Calculations on vanadium molybdenum nitride (VMoN₂) in P3m1 (P3m1 site ordering, fraction of unlike pairs = 12%) with r²SCAN yield an electronic DOS in a window of about ±0.4 eV centered on the Fermi energy of 0.378 states/eV per atom.

With PBE+D3(BJ), we obtain for CuSe in Cmcm (+2.25% uniaxial strain along [001], other dimensions held) an electronic DOS in a window of about ±0.4 eV centered on the Fermi energy of 0.346 states/eV per atom.

Calculations on tungsten cobalt germanide (WCoGe) in P6̄2m (spin-unpolarized) with LDA (VWN) yield an electronic DOS in a window of about ±0.4 eV centered on the Fermi energy of 1.143 states/eV per atom.

Calculations on lead hafnium niobium oxide (Pb₃HfNb₂O₉) in Cmmm (+1% equibiaxial strain in (100)) with WC yield an electronic DOS in a window of about ±0.4 eV centered on the Fermi energy of 0.312 states/eV per atom, an energy relative to the unstrained structure of 1.781 meV atom⁻¹ and a ⟨σ_∥⟩ (tension positive) of 2.222 GPa.

Calculations on zirconium tantalum carbide (ZrTa₇C₈) in P2/m with rSCAN yield an electronic DOS in a window of about ±0.4 eV centered on the Fermi energy of 0.302 states/eV per atom.

Calculations on WTi3S3Se5 in Pm (+0.75% biaxial strain in the (001) plane) with PBE+D3(BJ) yield an electronic DOS in a window of about ±0.4 eV centered on the Fermi energy of 0.526 states/eV per atom, an energy relative to the unstrained structure of 1.001 meV atom⁻¹ and a ⟨σ_∥⟩ (tension positive) of 1.361 GPa.

With LDA, we obtain for HfZr2CN2 in C2 an electronic DOS in a window of about ±0.4 eV centered on the Fermi energy of 0.275 states/eV per atom.

Calculations on hafnium tin selenide (HfSnSe₄) in Imma with PBEsol yield an electronic DOS in a window of about ±0.4 eV centered on the Fermi energy of 0.266 states/eV per atom.

With AM05, we obtain for lanthanum silicide (La₅Si₃) in I4/mcm ([100], [001] shear strain component = +2.4%) an electronic DOS in a window of about ±0.4 eV centered on the Fermi energy of 0.937 states/eV per atom.

Calculations on niobium tungsten oxide (Nb₃WO₈) in C2/m (biaxially strained by -2.25% in the (001) plane, cell otherwise fixed) with WC yield an electronic DOS in a window of about ±0.4 eV centered on the Fermi energy of 0.417 states/eV per atom.

With PBEsol, we obtain for the Mo-Pt-Al compound Mo₆PtAl in P4̄m2 an electronic DOS in a window of about ±0.4 eV centered on the Fermi energy of 0.739 states/eV per atom.

With r²SCAN, we obtain for hafnium vanadium nitride (HfVN₂) in Ama2 an electronic DOS in a window of about ±0.4 eV centered on the Fermi energy of 0.348 states/eV per atom, a spin polarization around the Fermi energy of -11.36 % and a largest local spin magnetic moment μ_spin of 1.009 μ_B.

With LAK, we obtain for HfW3C2 in P63/mmc (+1% biaxial strain in the (0001) plane) an electronic DOS in a window of about ±0.4 eV centered on the Fermi energy of 0.677 states/eV per atom.

With PBE, we obtain for CuCo2S4 in Fd-3m an electronic DOS in a window of about ±0.4 eV centered on the Fermi energy of 0.487 states/eV per atom.

With r²SCAN, we obtain for the Pd-Au-Cu-Sn compound PdAu₄Cu₃Sn₄ in C2/m (-3.6% strain along the [001] axis, no transverse cell relaxation) an electronic DOS in a window of about ±0.4 eV centered on the Fermi energy of 0.307 states/eV per atom and a uniaxial stress (tension positive) of -6.554 GPa.

Calculations on mercury sulfide (HgS) in P3₁21 with PBE+D3(BJ) (remark: doubtful) yield an electronic DOS in a window of about ±0.4 eV centered on the Fermi energy of 0.274 states/eV per atom.